Computed values

Calculations on Mg<sub>2</sub>GaGe<sub>2</sub>P<sub>5</sub> [C222<sub>1</sub>] with r2SCAN meta-GGA yield a volumetric mass density of 3.21 g/cm³ and a cohesive energy (E<sub>coh</sub>) of 3.51 eV per atom.
Calculations on NaCaOF [P4/mmm] with r2SCAN meta-GGA yield a mean atomic volume of 13 A^3/atom.
Calculations on NaSr<sub>4</sub>Cu<sub>2</sub>Si<sub>2</sub>Cl<sub>3</sub> [R-3m] with r2SCAN+rVV10 yield a calculated energy gap of 0.0 eV.
Calculations on the (0001) surface plane of K<sub>2</sub>Nb<sub>3</sub>O<sub>6</sub> [P6<sub>3</sub>/mcm] with r2SCAN meta-GGA yield a surface energy per unit area of 0.5 J m-2.
Calculations on the (01-12) surface plane of Sc<sub>3</sub>Hf<sub>5</sub>N<sub>8</sub> [R-3m] with the study of adsorption in HSE06+D4 (starting from r2SCAN's structures) (remark: on one of two sides that nearly tie) yield an adsorption energy ΔE_H calculated with HSE06+D4 of -0.63 eV.
Calculations on CsHf<sub>12</sub>B<sub>16</sub>Bi<sub>7</sub> [P3m1] with r2SCAN, for its lowest face yield a surface energy of 0.14 J m-2.
With r2SCAN, calibrated, we obtain for FeNi<sub>3</sub> [I4/mmm] (element: Fe) a ⁵⁷Fe isomer shift of -0.03 mm/s.
Calculations on the (171) surface plane of V<sub>3</sub>Ni<sub>9</sub>Cu<sub>2</sub> [Cmmm] with r2SCAN meta-GGA yield a surface energy per unit area of 2.3 J m-2.
With r2SCAN meta-GGA, we obtain for Tl<sub>2</sub>MgO<sub>4</sub> [Fd-3m] an E<sub>f</sub> of -1.3 eV per atom.
Calculations on the (001) surface plane of Y<sub>5</sub>CSe<sub>4</sub> [I4/m] with r2SCAN meta-GGA yield a surface energy per unit area of 0.6 J m-2.
With HSE06 hybrid DFT, we obtain for Tl<sub>4</sub>Sr<sub>5</sub>O<sub>7</sub> [C2/m] a mean atomic volume of 20 A^3/atom.
With r2SCAN+rVV10, we obtain for La<sub>4</sub>Pd<sub>2</sub>ThTe<sub>8</sub> [P2] a mean atomic volume of 31 A^3/atom.